Simulation summary

an O vacancy holding one H in amorphous In-Si oxide (In:Si = 14:1) (mean over sites, Fermi level at the conduction band minimum, against ½O2 and ½H2) was studied in HISS (remark: a learned potential made the glass; not checked against measurements; some of its traps are shallow in r2SCAN, and may ionise in a larger cell; at some sites another trap is over 1 eV lower), where its defect formation energy, q = -1 equals 4.89 eV.
H_i defect in amorphous In-Mg oxide, cation ratio In:Mg = 5:1 (mean over sites, E_F = E_CBM, vs. ½H2) was studied in r²SCAN (remark: a learned potential made the glass; not checked against measurements; some of its traps are shallow in r2SCAN, and may ionise in a larger cell), where its defect formation energy, q = -1 equals 1.14 eV.
interstitial F in amorphous InGaZnO4 (cooled at 3 K/ps) (at a site where it rests at charge -1 as a fluoride ion, with F bonded to Ga at 2.00 Å, Zn at 2.13 Å, In at 2.30 Å, Fermi level at the conduction band minimum, against ½F2) was studied in r²SCAN (remark: a learned potential made the glass; not checked against measurements; one site in one model; includes a lasting rearrangement of the glass), where its defect formation energy, q = -1 equals -3.45 eV.
adsorbed CH3O on Me-amd-precovered (3.1 nm⁻²) Ru(0001) (1.59 nm² cell, Me-amd: N,N'-dimethylacetamidinate) was studied in rev-vdW-DF2 (remark: this method missed its lab check on clean surfaces), where its energy of formation from CH4(g), H2O(g) and H2(g) equals 1.08 eV.
Within optB88-vdW//rev-vdW-DF2, Al(CH2CHCH2)(C2H5) adsorbed on Al-terminated NiAl(100) (remark: the same calculation in rev-vdW-DF2 missed its lab check; some starts fell apart, so it may be short-lived) is found to have a formation energy relative to Al(s), CH4(g) and H2(g) of 2.04 eV.
a single O2 molecule in an interstitial position in amorphous 1:5 In-Ga oxide (at the edge of a void, where it stays an S = 1 O2 molecule at net charge 0, neither O attached to a metal, electron chemical potential at the CBM, O2 gas reservoir) was studied in HSE (remark: a learned potential made the glass; not checked against measurements, and a related check on crystals missed; without dispersion; one site in one model), where its defect formation energy, q = 0 equals 1.23 eV, its defect formation energy, q = -1 equals -0.16 eV and its defect formation energy, q = -2 equals -0.83 eV.
Co(PF3)3 adsorbed on Co(0001) was studied in r²SCAN+rVV10//rev-vdW-DF2 (remark: the same calculation in rev-vdW-DF2 missed its lab check; a bond is so stretched that an adsorbate may be little more than its pieces; a ligand is bound by another atom than usual; its magnetic state may differ from rev-vdW-DF2's; some starts fell apart, so it may be short-lived), where its ΔE_form (ref. Co(s), HF(g), PH3(g), H2(g)) equals -8.29 eV.
Within rev-vdW-DF2, Zr(MeCp)2 adsorbed on Al-terminated D023-ZrAl3(110) (remark: this method missed its lab check) is found to have a formation energy relative to Zr(s), CH4(g) and H2(g) of 9.59 eV.
[CH3][N]1[Si]2[N]([CH3])[C]12[CH3] adsorbed on Ni/Si-terminated NiSi(010) (axes b < a < c) was studied in optB88-vdW//rev-vdW-DF2 (remark: the same calculation in rev-vdW-DF2 missed its lab check), where its formation energy relative to CH4(g), NH3(g), SiH4(g) and H2(g) equals 2.54 eV.
Within optB88-vdW//rev-vdW-DF2, OH* on CsCl-structured RuSi(110), Ru/Si-terminated, precovered with 13.4 O nm⁻² (supercell area of 0.97 nm²) (remark: the same calculation in rev-vdW-DF2 missed its lab check on clean surfaces; the surface itself rearranges; the layer rearranges into a lower form than its reference; may include a further rebuilding of the surface) is found to have a formation energy relative to H2O(g) and H2(g) of -1.05 eV and a ΔE_ads relative to the clean surface (positive = weaker adsorption) of -0.46 eV.
Within RPBE//rev-vdW-DF2, SiH2CH3 adsorbed on Si-terminated tetragonal MoSi2(112) precovered with 1.8 C6H6 per nm² (1.65 nm² cell) (remark: the same calculation in rev-vdW-DF2 missed its lab check on clean surfaces) is found to have an energy of formation from CH4(g), SiH4(g) and H2(g) of 0.26 eV.
interstitial H near the interface of orthorhombic HfO2(100) on amorphous Al2O3 (6.3 Å into the orthorhombic HfO2 from interface 2, bonded to 1 O at charge +1, bonded to 2 Hf at charge -1, Fermi level at the VBM of orthorhombic HfO2, against H2 molecules) was studied in HSE (remark: one site in one model; not checked against measurements), where its formation energy (q = -1) equals 5.24 eV.
SiHCl2 adsorbed on Si-terminated IrSi(011) (axes b < a < c) precovered with 2.5 CH2CHCH2 per nm² (supercell area of 1.57 nm²) was studied in RPBE//rev-vdW-DF2 (remark: the same calculation in rev-vdW-DF2 missed its lab check on clean surfaces), where its energy of formation from HCl(g), SiH4(g) and H2(g) equals -1.34 eV.
Within r²SCAN, oxygen interstitial near the heterointerface of an amorphous Al2O3 film on amorphous In3GaZn2O8 (1.4 Å into the amorphous Al2O3 from interface 2, bonded to 1 Al + 2 O at charge +2, bonded to 3 Al + 1 In at charge -2, Fermi level at the VBM of amorphous In3GaZn2O8, against O2 molecules) (remark: one site in one model; includes a wider rearrangement of the stack; not checked against measurements) is found to have a formation energy (q = -2) of 2.10 eV.
Rh(CH2CHCH2)(CH2CHCH)_ad on the RhAl(110) facet terminated by both Al and Rh and already bearing I adatoms at an areal density of 3.0 nm⁻² (supercell area of 1.01 nm²) was studied in rev-vdW-DF2 (remark: this method missed its lab check on clean surfaces), where its formation energy relative to Rh(s), CH4(g) and H2(g) equals 5.34 eV and its ΔE_ads relative to the clean surface (positive = weaker adsorption) equals 0.30 eV.
Within HISS, C on Si's site near the interface of nitrided SiO2 on the polar faces of 4H-SiC (1.9 Å into the amorphous SiO2 from interface 2, the C face, (000-1), of 4H-SiC against nitrided SiO2, at a site bonded to 4 O, Fermi level at the VBM of 4H-SiC, against graphite and Si) (remark: one site in one model; includes a wider rearrangement of the stack; its rebonding leaves an atom further out short of a bond; involves a charge that breaks a bond of the interface's own; not converged with the cell's size; not checked against measurements) is found to have a formation energy (q = -1) of 8.97 eV and a formation energy (q = -2) of 11.63 eV.
Within r²SCAN+rVV10//rev-vdW-DF2, NH2 on Ir(111) with 1.9 hfac nm⁻² preadsorbed (1.61 nm² cell, hfac: hexafluoroacetylacetonate) (remark: the same calculation in rev-vdW-DF2 missed its lab check on clean surfaces; the layer rearranges into a higher form than its reference, and a lower one may exist) is found to have a formation energy relative to NH3(g) and H2(g) of -0.82 eV.
Within optB88-vdW//rev-vdW-DF2, Co(iPr-dad) adsorbed on Co/Si-terminated CoSi(100) precovered with 15.4 Si per nm² (1.56 nm² cell, iPr-dad: 1,4-diisopropyl-1,4-diazabutadiene) (remark: the same calculation in rev-vdW-DF2 missed its lab check on clean surfaces; the surface itself rearranges; the layer rearranges into a higher form than its reference, and a lower one may exist; the layer is metastable) is found to have a ΔE_form (ref. Co(s), CH4(g), NH3(g), H2(g)) of 5.02 eV and a ΔE_ads relative to the clean surface (positive = weaker adsorption) of -0.64 eV.
Within r²SCAN, O vacancy in the vicinity of the a-HfO2/a-La2O3 interface (4.1 Å deep in a-HfO2 from interface 2, bonded to 3 Hf, for E_F at the valence band edge of a-La2O3 and O2 molecules as the reservoir) (remark: one site in one model; not checked against measurements) is found to have a formation energy (q = +1) of 4.19 eV, a formation energy (q = 0) of 6.68 eV, a formation energy (q = -1) of 10.17 eV and a formation energy (q = -2) of 13.63 eV.
Within DD-PBE0, an O vacancy holding one H in amorphous SnO2 (mean over sites, Fermi level at the conduction band minimum, against ½O2 and ½H2) (remark: a learned potential made the glass; not checked against measurements; some of its traps are shallow in r2SCAN, and may ionise in a larger cell; at some sites another trap is over 1 eV lower) is found to have a defect formation energy, q = -1 of 3.92 eV.
an O vacancy near the interface of GeO2 on Ge(111) (3.6 Å into the amorphous GeO2 from interface 1, at a site bonded to 2 Ge, Fermi level at the VBM of Ge, against O2 molecules) was studied in r²SCAN (remark: one site in one model; not checked against measurements), where its formation energy (q = 0) equals 3.19 eV, its formation energy (q = -1) equals 4.37 eV and its formation energy (q = -2) equals 5.23 eV.
Within HISS, O vacancy in the vicinity of the a-Al2O3/a-ZrO2 interface (a-ZrO2, 2.0 Å from interface 1, 3-Zr-bonded site, E_F at a-ZrO2 VBM, chemical potential from the O2 molecule) (remark: one site in one model; the defect moves or rebonds away from this site; not converged with the cell's size; a lower structure may be missing; not checked against measurements) is found to have a formation energy (q = +2) of -3.13 eV.
Within r²SCAN, a single arsenic vacancy near the interface of fully strained Al0.25Ga0.75As on (001)-oriented GaAs (3.5 Å into the GaAs from interface 1, at a site bonded to 4 Ga, Fermi level at the VBM of GaAs, against grey As) (remark: one site in one model; the defect moves or rebonds away from this site; not converged with the cell's size; not checked against measurements) is found to have a formation energy (q = -2) of 4.90 eV and a formation energy (q = -3) of 5.40 eV.
Within HISS, V_O near the HfO2/Ge(001) interface (1.1 Å into the amorphous HfO2 from interface 2, the lower (001) face of Ge against HfO2, at a site bonded to 1 Ge + 1 Hf, Fermi level at the VBM of Ge, against O2 molecules) (remark: one site in one model; not checked against measurements) is found to have a formation energy (q = -1) of 5.40 eV and a formation energy (q = -2) of 7.13 eV.
Within optB88-vdW//rev-vdW-DF2, HCOO on Cl-precovered Rh(211) (5.6 Cl/nm²) (supercell area of 1.07 nm²) (remark: the same calculation in rev-vdW-DF2 missed its lab check on clean surfaces) is found to have an energy of formation from H2O(g), CH4(g) and H2(g) of 1.50 eV and a ΔE_ads relative to the clean surface (positive = weaker adsorption) of 0.94 eV.
the F-for-O substitution in amorphous In-Ga oxide with 3 In to every 1 Ga (parent site O, CN = 4: Ga 1.95 Å, In 2.14 Å, In 2.26 Å, In 2.45 Å, Fermi level: CBM, references: ½F2, ½O2) was studied in HSE06 (relaxed in HSE06) (remark: a learned potential made the glass; not checked against measurements; one site in one model; includes a lasting rearrangement of the glass), where its defect formation energy, q = +1 equals -1.24 eV.
Within r²SCAN+rVV10//rev-vdW-DF2, an adsorbed H atom on the Si-terminated Mo3Si(110) surface precovered with 8.9 F atoms/nm² (supercell area of 1.35 nm²) (remark: the same calculation in rev-vdW-DF2 missed its lab check on clean surfaces; the surface itself rearranges) is found to have a ΔE_form, H2(g) reference of -0.36 eV and a ΔE_ads relative to the clean surface (positive = weaker adsorption) of -0.22 eV.
nitrogen on the oxygen site near the Al2O3/Al0.25Ga0.75N(0001) interface (2.9 Å into the amorphous Al2O3 from interface 2, the N face, (000-1), of Al0.25Ga0.75N against Al2O3, at a site bonded to 3 Al, Fermi level at the VBM of Al0.25Ga0.75N, against N2 molecules and O2 molecules) was studied in r²SCAN (remark: one site in one model; not checked against measurements), where its formation energy (q = 0) equals 5.62 eV and its formation energy (q = -1) equals 6.97 eV.
Within HSE, O_i near the SiO2/Si0.75Ge0.25(001) interface, Si0.75Ge0.25 strained to Si (2.4 Å into the amorphous SiO2 from interface 1, bonded to 2 Si at charge 0, bonded to 2 Si at charge -2, Fermi level at the VBM of Si0.75Ge0.25, against O2 molecules) (remark: one site in one model; its depth differs with its charge; not checked against measurements) is found to have a formation energy (q = -2) of 2.17 eV.
Within HISS, interstitial O near the interface of amorphous HfO2 on amorphous InGaZnO4 (5.9 Å into the amorphous InGaZnO4 from interface 2, bonded to 1 In + 1 O + 1 Zn at charge 0, bonded to 1 Ga + 1 In + 1 Zn at charge -2, Fermi level at the VBM of amorphous InGaZnO4, against O2 molecules) (remark: one site in one model; not checked against measurements) is found to have a formation energy (q = 0) of 0.54 eV.
Within r²SCAN+rVV10//rev-vdW-DF2, OOH on Mo(110) with 4.5 preadsorbed N(CH3)2 per nm² (supercell area of 1.12 nm²) (remark: the same calculation in rev-vdW-DF2 missed its lab check on clean surfaces) is found to have a formation energy relative to H2O(g) and H2(g) of 3.67 eV.
Within r²SCAN+rVV10//rev-vdW-DF2, Cu(CF2C(O)CHC(CF3)O)(cod) adsorbed on Al/Cu-terminated η2-CuAl(001) (axes b < c < a) (cod: 1,5-cyclooctadiene) (remark: the same calculation in rev-vdW-DF2 missed its lab check) is found to have a ΔE_f (vs. Cu(s), CH4(g), H2O(g), HF(g), H2(g)) of 16.40 eV.